Simulation summary

- reaction intermediate for In–As bond cleavage by OH⁻ in the InAs cluster model In(OH)2(H2O)-AsH2 in aqueous solution, 2 further explicit waters, etchant at 1 mol/L, hydrolysis; at this point: with the bond broken and no new group other than water on the metal: ωB97M-V/SMD//B3LYP-D4 In-As WBO (bond to leaving group) 0.06, IAO net charge q(In) of the central atom 1.57 e, net atomic charge of the leaving As from IAO population analysis -0.65 e